Formula; System; Functional; Remark; Result
non-crystalline Ga-Zn oxide of metal composition Ga:Zn = 5:1; "O atom (bonded to 2 Ga and 1 Zn; 3.56 Å from the defect) at an O vacancy holding one H (charge +1; as H on metal; the missing O was bonded to 3 Ga; nearest metals Ga at 1.9 Å, Ga at 2.0 Å, Ga at 2.3 Å, Ga at 3.4 Å and Ga at 3.4 Å)"; LAK on r²SCAN geometries; "such values missed their lab check; a learned potential made the glass"; ¹⁷O quadrupolar coupling constant C_Q 3.67 MHz
non-crystalline In-Zn oxide of metal composition In:Zn = 2:1; O atom (bonded to 3 In at 2.08 to 2.16 Å), defect-free, melt-quenched sample 4; LAK on r²SCAN geometries; "such values missed their lab check; a learned potential made the glass"; ¹⁷O quadrupolar coupling constant C_Q 4.60 MHz
amorphous InGaZnO_x (In/Ga/Zn molar ratio 4/1/1); "O atom (bonded to 2 In and 1 Ga; 3.94 Å from the defect) at an O vacancy (charge +2; the missing O was bonded to 4 In; nearest metals In at 2.2 Å, In at 2.4 Å, In at 2.5 Å, In at 2.7 Å and In at 3.6 Å)"; HSE06 on r²SCAN geometries; "such values missed their lab check; a learned potential made the glass"; ¹⁷O quadrupolar coupling constant C_Q 6.03 MHz
amorphous InGaZnO_x (In/Ga/Zn molar ratio 10/1/1); "O atom (bonded to 2 In and 1 Ga; 2.02 Å from the defect) at interstitial H (charge -1; as a hydroxyl; nearest metals Ga at 2.7 Å, Zn at 2.7 Å, In at 2.8 Å, In at 3.0 Å and In at 3.2 Å)"; r2SCAN; "such values missed their lab check; a learned potential made the glass; it may ionize in a larger cell; metals trap two of the electrons, and in HSE06 such forms are almost never as stable as charge +1; includes a lasting rearrangement of the glass"; "¹⁷O quadrupolar coupling constant C_Q 3.95 MHz; quadrupole asymmetry parameter η 0.61"
amorphous Ga-Zn oxide (Ga:Zn = 2:1); "O atom (bonded to 3 Ga; 2.71 Å from the defect) at an O vacancy with one H 2.3 Å away (charge -1; as H on metal; the missing O was bonded to 2 Ga and 1 Zn; the metals nearest to the vacant site are Zn at 1.2 Å, Ga at 1.7 Å, Ga at 2.5 Å, Ga at 3.0 Å and Ga at 3.1 Å)"; LAK on r²SCAN geometries; "such values missed their lab check; a learned potential made the glass; metals trap two of the electrons"; ¹⁷O quadrupolar coupling constant C_Q 5.58 MHz
a-InGaZnO4; "O atom (bonded to 1 In and 3 Ga; to 1 In and 2 Ga without the defect; 3.43 Å from the defect) at an O vacancy holding one H (charge -1; as H on metal; the missing O was bonded to 1 In, 1 Ga and 1 Zn; nearest metals Ga at 1.7 Å, Zn at 1.7 Å, In at 2.4 Å, Ga at 2.6 Å and In at 2.9 Å)"; HSE06 on r²SCAN geometries; "such values missed their lab check; a learned potential made the glass; it may ionize in a larger cell; metals trap two of the electrons, and in HSE06 such forms are almost never as stable as charge +1; the sign means little, as η is near 1"; ¹⁷O quadrupolar coupling constant C_Q 2.93 MHz
non-crystalline In-Zn oxide of metal composition In:Zn = 1:3; "O atom (bonded to 2 In and 2 Zn; 3.23 Å from the defect) at an O vacancy (charge +2; the missing O was bonded to 2 In and 2 Zn; nearest metals Zn at 2.1 Å, Zn at 2.5 Å, In at 2.5 Å, Zn at 2.9 Å and In at 2.9 Å)"; r2SCAN; "such values missed their lab check; a learned potential made the glass; includes a lasting rearrangement of the glass"; "¹⁷O quadrupolar coupling constant C_Q 1.38 MHz; quadrupole asymmetry parameter η 0.23"
amorphous In-Ga-Zn oxide (In:Ga:Zn = 2:3:1); "O atom (bonded to 1 In and 2 Ga; to 1 In and 3 Ga without the defect; 2.81 Å from the defect) at interstitial H (charge -1; as a hydroxyl; nearest metals In at 2.6 Å, Ga at 2.8 Å, In at 2.9 Å, Ga at 3.0 Å and In at 3.1 Å)"; LAK on r²SCAN geometries; "such values missed their lab check; a learned potential made the glass; metals trap two of the electrons, and in HSE06 such forms are almost never as stable as charge +1; includes a lasting rearrangement of the glass"; ¹⁷O quadrupolar coupling constant C_Q 5.10 MHz
amorphous InGaZnO_x (In/Ga/Zn molar ratio 5/1/6); O atom (bonded to 2 In and 2 Zn at 1.99 to 2.27 Å), defect-free, melt-quenched sample 7; r²SCAN with semicore states; "such values missed their lab check; a learned potential made the glass"; ¹⁷O quadrupolar coupling constant C_Q -2.96 MHz
a-In2O3; "O atom (bonded to 3 In; 2.69 Å from the defect) at interstitial H (charge -1; as H on metal; nearest metals In at 1.9 Å, In at 2.0 Å, In at 2.9 Å, In at 3.3 Å and In at 3.4 Å)"; r2SCAN; "such values missed their lab check; a learned potential made the glass; the structure isn't a minimum in HSE06; usually not the lowest form at this charge"; "¹⁷O quadrupolar coupling constant C_Q 5.42 MHz; quadrupole asymmetry parameter η 0.40"
a-Ga2O3; "O atom (bonded to 3 Ga; 3.84 Å from the defect) at interstitial H (charge +1; as a hydroxyl; nearest metals Ga at 2.4 Å, Ga at 2.4 Å, Ga at 2.6 Å, Ga at 2.7 Å and Ga at 3.4 Å)"; r2SCAN; "such values missed their lab check; a learned potential made the glass"; "¹⁷O quadrupolar coupling constant C_Q 6.08 MHz; quadrupole asymmetry parameter η 0.13"
non-crystalline In-Zn oxide of metal composition In:Zn = 1:5; O atom (bonded to 4 Zn at 1.96 to 2.12 Å), defect-free, melt-quenched sample 6; r²SCAN with semicore states; "such values missed their lab check; a learned potential made the glass"; ¹⁷O quadrupolar coupling constant C_Q 3.66 MHz
non-crystalline In-Zn oxide of metal composition In:Zn = 1:2; "O atom (bonded to 2 In and 2 Zn; 2.71 Å from the defect) at an O vacancy with one H 4.2 Å away (charge -1; as H on metal; the missing O was bonded to 2 In and 2 Zn; the metals nearest to the vacant site are In at 1.6 Å, Zn at 2.0 Å, Zn at 2.5 Å, In at 3.1 Å and Zn at 3.3 Å)"; LAK on r²SCAN geometries; "such values missed their lab check; a learned potential made the glass; it may ionize in a larger cell; metals trap two of the electrons, and in HSE06 such forms are almost never as stable as charge +1"; ¹⁷O quadrupolar coupling constant C_Q -0.95 MHz
non-crystalline In-Ga oxide of metal composition In:Ga = 3:1; "O atom (bonded to 1 In and 2 Ga; 2.94 Å from the defect) at an O vacancy (charge 0; the missing O was bonded to 3 In and 1 Ga; nearest metals Ga at 1.6 Å, In at 2.0 Å, In at 2.3 Å, In at 2.7 Å and Ga at 3.4 Å)"; r2SCAN; "such values missed their lab check; a learned potential made the glass; it may ionize in a larger cell"; "¹⁷O quadrupolar coupling constant C_Q 5.32 MHz; quadrupole asymmetry parameter η 0.49"
non-crystalline In-Ga oxide of metal composition In:Ga = 2:1; "O atom (bonded to 4 In; 2.62 Å from the defect) at an O vacancy holding one H (charge +1; as H on metal; the missing O was bonded to 4 In; nearest metals In at 2.0 Å, In at 2.3 Å, In at 2.4 Å, In at 2.5 Å and In at 3.3 Å)"; LAK on r²SCAN geometries; "such values missed their lab check; a learned potential made the glass; includes a lasting rearrangement of the glass"; ¹⁷O quadrupolar coupling constant C_Q 1.84 MHz
non-crystalline In-Zn oxide of metal composition In:Zn = 5:1; O atom (bonded to 3 In and 1 Zn at 1.98 to 2.39 Å), defect-free, melt-quenched sample 3; LAK on r²SCAN geometries; "such values missed their lab check; a learned potential made the glass"; ¹⁷O quadrupolar coupling constant C_Q 1.47 MHz